Calculated properties

* A15 Nb3Ga, (110) surface, top layer a half layer of Ga, then Nb: r2SCAN meta-GGA mean tensile surface stress (τ_11 + τ_22)/2 2.2 N/m